First-principles data

rhombohedral Mg2CoWO6 (space group R3), neutral O vacancy defect (site 1 of 2), 40-atom cell, from the pure elements; HSE06 (remark: doubtful); formation energy: 6.0 eV
A15 Mo3Sn (space group Pm-3n), Sc at the Mo position, 1 in 24; r²SCAN; cell length a: 5.106 Å; average nearest-neighbor distance at the 14-coordinate dopant site: 2.985 Å; ΔV_atom/V_atom: 0.719 %